Sc2Ga2O5 (space group P63/mmc, hexagonal) was studied in hybrid DFT (HSE06), where its formation energy from the elements equals -2.60 eV atom⁻¹.
Within DFT (r2SCAN), La3Co2Ge2H3O (space group Imm2) is found to have a formation energy from the elements of -1.10 eV atom⁻¹.
Within r2SCAN+U, perovskite MnVO3 is found to have a net spin moment of 0.00 μB per atom.
Within r2SCAN+D4, Ga4Ge3SiSe4 (space group R-3m, rhombohedral) is found to have a calculated Kane energy at the minimum direct band gap of 2.87 eV.
Na5InSe4 (110) (space group Pbca, orthorhombic) was studied in r2SCAN+rVV10, where its E_surf equals 0.41 J m-2.
Within DFT (r2SCAN), Nd3ON2 (space group Immm, orthorhombic) is found to have a shear modulus of 97 GPa and an elastic modulus (E) of 238 GPa.
Within DFT (r2SCAN), PbMg4GeV2O12 (space group I-42d, tetragonal) is found to have a theoretical density of 4.71 g/cm^3, an energy relative to competing phases of 58 meV per atom and a crystal binding energy relative to isolated atoms of 5.38 eV atom⁻¹.
γ-GeTe (space group Pnma, orthorhombic) (carriers: electrons) was studied in hybrid DFT (HSE06), where its smallest HSE06 direct gap between the first and second conduction bands near the band edge (up to 5 eV) equals 0.00 eV.
Cs7NbBi2Sb2 (space group Pmn21) (temperature: 300) was studied in r2SCAN+rVV10, where its lattice thermal conductivity along the most conductive direction at 300 K (BTE, r2SCAN) equals 0.22 W/(m·K), its Tr(κ_L)/3 of the isotopically pure material at 300 K (BTE, r2SCAN functional) equals 0.21 W/(m·K), its four-phonon contribution to the total scattering rate of heat-carrying phonons at 300 K (BTE, r2SCAN) equals 12.4 %, its phonon mean free path at 50% cumulative lattice thermal conductivity at 300 K (BTE, r2SCAN) equals 12.3 nm, its r2SCAN phonon thermal conductivity in the a direction at 300 K from Boltzmann transport theory equals 0.21 W/(m·K) and its lattice thermal conductivity along the b axis at 300 K (BTE, r2SCAN) equals 0.22 W/(m·K).
Mn3FeNi6 (space group C2/m, monoclinic) was studied in DFT (r2SCAN), where its shear modulus equals 75 GPa and its elastic modulus (E) equals 197 GPa.
dimorphite (As4S3) (space group Pnma) (temperature: 600, bands: hse06, doping: 21) was studied in Boltzmann transport at a constant relaxation time (r2SCAN's bands fitted to HSE06's, with spin-orbit coupling), where its thermopower at 600 K for electron doping of 10²¹ cm⁻³ within the constant scattering time approximation equals -112 uV/K, its conductivity effective mass m*_c at 600 K for an electron concentration of 10²¹ cm⁻³ equals 1.94 mₑ, its n-type Fermi surface complexity factor N_v*K* (10²¹ cm⁻³, 600 K) equals 1.1, its doping-optimized n-type power factor at 600 K for a 10 fs scattering time equals 20.8 μW/(cm K²), its doping-optimised n-type power factor along the most favourable axis at 600 K for a 10 fs scattering time equals 46.7 μW/(cm K²) and its n-type PF_best/PF_worst at 600 K and the optimal doping for the best axis equals 7.2.
Within DFT (r2SCAN), CaTi2O5 (113) (space group Cmcm, orthorhombic) is found to have an E_surf of 1.00 J m-2.
NdBiTeO6 (space group P212121) (temperature: 300) was studied in DFT (r2SCAN), where its lattice thermal conductivity along [001] at 300 K obtained by solving the BTE with r2SCAN force constants equals 1.89 W/(m·K).
tetragonal scheelite BiVO4 (001) (space group I41/a, tetragonal) was studied in r2SCAN+D4, where its ionisation energy equals 7.47 eV.
BaHfS3 (space group R-3, rhombohedral) was studied in hybrid DFT (HSE06), where its calculated minimum direct band gap equals 3.58 eV.
TiTa2W3RuOs2Sn (space group P4/nmm, tetragonal) was studied in r2SCANh, where its net spin moment equals 0.00 μB per atom.
Y3MgN (211) (space group Pm-3m, cubic) was studied in DFT (r2SCAN), where its vacuum work function equals 2.96 eV.
ScAl2MoO6 (space group R-3m, rhombohedral) was studied in r2SCAN+U, where its volume equals 10.5 Å^3/atom.
Within hybrid DFT (HSE06), KYMg4S6 (space group R-3m, rhombohedral) is found to have a volume of 23.9 Å^3/atom.
Within DFT (r2SCAN), SrPd2Al2 (100) (space group P4/nmm, tetragonal) is found to have an E_surf of 1.05 J m-2.
Within an index that was given by hand, SiSeS (space group I-42d, tetragonal) (gap: HSE06, wavelength: 193, period: 100, width: 30, height: 150) (remark: with an index that was given by hand) is found to have an extinction ratio of the wire grid at 193 nm of 51.8 dB, a wire-grid polarizer transmittance at 193 nm of 27 %, a refractive index n of the film at 193 nm of 2.24 and an extinction coefficient κ of the film at a wavelength of 193 nm of 1.19.
Within hybrid DFT (HSE06), Cu2Ta4O11 (space group C2/c, monoclinic) (temperature: 300) is found to have a mean phonon thermal conductivity κ_ph at 300 K for isotopically pure material (Boltzmann transport, HSE06) of 2.60 W/(m·K), a HSE06-BTE ratio of four-phonon to total scattering for heat-conducting modes at T = 300 K of 13.3 % and a Λ at κ_cum/κ_L = 0.5 (HSE06 phonon BTE, 300 K) of 7.7 nm.
IrBO3 (10-11) (space group P6322, hexagonal) was studied in DFT (r2SCAN), where its E_surf equals 1.67 J m-2.
Within HSEsol, Cu2Hg3Ga2S2Cl6 (space group P-1, triclinic) (remark: without LO-TO splitting) is found to have a top zone-centre optical mode of 418 1/cm.
Within DFT (r2SCAN), HfS (10-11) (space group P63/mmc, hexagonal) is found to have an E_surf of 0.76 J m-2.
Ra4Hg2SnBi (space group P4/mmm) was studied in DFT-PBEsol, where its bulk modulus B_0 equals 26 GPa.
BaBi3O4SeCl (space group P4/nmm, tetragonal) was studied in DFT (r2SCAN), where its calculated bandgap equals 0.75 eV.
Within r2SCAN+rVV10, NiPtS2Cl2 (space group P2/m, monoclinic) is found to have a net spin moment of 0.00 μB per atom.
Within DFT (r2SCAN), HgCdZn (space group I4mm, tetragonal) is found to have a shear modulus of 11 GPa and an elastic modulus (E) of 32 GPa.
Within DFT (r2SCAN), NaGaTe2 (space group Cmc21, orthorhombic) is found to have a theoretical density of 4.47 g/cm^3, an energy relative to competing phases of 30 meV per atom and a crystal binding energy relative to isolated atoms of 2.81 eV atom⁻¹.
Within DFT (r2SCAN), Ti3V2Sn3 (space group P63/mcm, hexagonal) is found to have a theoretical density of 6.85 g/cm^3, an energy relative to competing phases of 50 meV per atom, a crystal binding energy relative to isolated atoms of 4.44 eV atom⁻¹ and a DOS at E_F of 0.49 per eV per atom.
Within r2SCAN+rVV10, SrCd2Sb2 (space group Pnma, orthorhombic) is found to have a net spin moment of 0.00 μB per atom.